{"formula": "CdHgZnTe3", "sg": "Cm, no. 8", "xc": "r2SCAN", "effective mass of electrons [m₀]": 0.06}
{"formula": "6H-SiC", "sg": "P63mc, no. 186", "case": "+2% biaxial strain parallel to (0001)", "experiment": "unstrained SiC (6H, P63mc): electron mass 0.69 m_e", "xc": "PBEsol", "remark": "doubtful: the result may have an error that comes from the set-up or the analysis", "effective mass of electrons [m₀]": 0.45}
{"formula": "Ga4Se3S", "sg": "P3m1", "case": "+1.2% shear strain between [11-20] and [0001]", "xc": "LDA", "effective mass of electrons [m₀]": 0.14}
{"formula": "cubic perovskite YAlO3", "sg": "Pm-3m, no. 221", "xc": "WC", "effective mass of electrons [m₀]": 0.45}
{"formula": "Tl3BiF6", "sg": "Fm-3m, no. 225", "xc": "PBE", "effective mass of electrons [m₀]": 0.83}
{"formula": "Li2TaSbO6", "sg": "R3, no. 146", "case": "-1.2% biaxial strain parallel to (11-20)", "xc": "RPBE", "remark": "doubtful", "effective mass of electrons [m₀]": 0.73}
{"formula": "BePb2S2Se", "sg": "P3m1, no. 156", "xc": "PBEsol", "effective mass of electrons [m₀]": 0.53}
{"formula": "ordered Sc0.625Al0.375N", "sg": "R-3m, no. 166", "case": "P = 4 GPa", "xc": "PBEsol", "remark": "doubtful: the gap is so narrow that the bands may be inverted", "effective mass of electrons [m₀]": 0.30}
{"formula": "B2NP", "sg": "P3m1, no. 156", "xc": "BLYP", "remark": "doubtful", "effective mass of electrons [m₀]": 0.53}
{"formula": "ordered Ge1.5Si1.5N4", "sg": "C2, no. 5", "case": "+1.5% biaxial strain parallel to (100)", "xc": "PBEsol", "effective mass of electrons [m₀]": 0.35}
{"formula": "SrAl2HfO6", "sg": "R32, no. 155", "case": "P = 16 GPa", "xc": "mBJ", "effective mass of electrons [m₀]": 0.99}
{"formula": "Ba2SnZrO6", "sg": "P4/mmm, no. 123", "xc": "PBE", "effective mass of electrons [m₀]": 0.31}
{"formula": "ScAlO3", "sg": "Cc, no. 9", "xc": "BLYP", "effective mass of electrons [m₀]": 0.67}
{"formula": "PbZrO3", "sg": "Amm2, no. 38", "case": "[010] axis strained uniaxially by -1%", "xc": "PBE", "effective mass of electrons [m₀]": 0.36}
{"formula": "SnZnO2", "sg": "P4mm, no. 99", "case": "P = 1.5 GPa", "xc": "PBE+D3+U", "effective mass of electrons [m₀]": 0.47}
{"formula": "Cd7ZnSe8", "sg": "P3m1", "xc": "PBEsol", "effective mass of electrons [m₀]": 0.06}
{"formula": "Li2TaNbO6", "sg": "P4/m", "xc": "mBJ", "effective mass of electrons [m₀]": 0.60}
{"formula": "Ca2AlTaO6", "sg": "I4/m", "case": "at 4 GPa", "xc": "RPBE", "effective mass of electrons [m₀]": 1.26}
{"formula": "HfSiC2", "sg": "R3m", "case": "+1.5% uniaxial strain along [1-100]", "xc": "PBE", "remark": "doubtful", "effective mass of electrons [m₀]": 0.48}
{"formula": "ordered Sn0.25Si0.75S2", "sg": "C2, no. 5", "xc": "r2SCAN", "effective mass of electrons [m₀]": 0.65}
{"formula": "Na2H2SbCl", "sg": "Pm, no. 6", "case": "P = 2 GPa", "xc": "PBE", "effective mass of electrons [m₀]": 0.13}
{"formula": "ordered In0.75Ga0.25Se", "sg": "P3m1, no. 156", "case": "[0001] axis strained uniaxially by +1%", "xc": "PBE+D3", "effective mass of electrons [m₀]": 0.08}
{"formula": "Mg2TiGeO6", "sg": "R3, no. 146", "xc": "PBE+U", "effective mass of electrons [m₀]": 1.44}
{"formula": "YSc2InN4", "sg": "P2/m, no. 10", "xc": "RPBE", "effective mass of electrons [m₀]": 0.29}
{"formula": "KO", "sg": "P-62m, no. 189", "xc": "PBE", "effective mass of electrons [m₀]": 0.87}
{"formula": "GaAlBN3", "sg": "P3m1", "case": "at 4.5 GPa", "xc": "PBE", "effective mass of electrons [m₀]": 0.38}
{"formula": "hexagonal GaP", "case": "-1% biaxial strain parallel to (0001)", "experiment": "unstrained GaP (zincblende, F-43m): electron mass 0.34 m_e", "xc": "RPBE", "remark": "doubtful", "effective mass of electrons [m₀]": 0.19}
{"formula": "AlB3N4", "sg": "Amm2, no. 38", "xc": "r²SCAN+rVV10", "effective mass of electrons [m₀]": 0.91}
{"formula": "LuAgF4", "sg": "R-3m, no. 166", "xc": "optB88-vdW", "effective mass of electrons [m₀]": 0.57}
{"formula": "AlB5N6", "sg": "Amm2, no. 38", "case": "P = 3 GPa", "xc": "LDA", "effective mass of electrons [m₀]": 0.50}
{"formula": "ordered GeTe0.5Se0.5", "case": "freestanding sheet, uniaxial Δa/a_0 = +2%, with a the shortest lattice vector", "xc": "RPBE", "effective mass of electrons [m₀]": 0.12}
{"formula": "HfGeSi2N4O2", "sg": "P1", "case": "on the lattice of TiGeSi2N4O2", "xc": "LAK", "effective mass of electrons [m₀]": 0.48}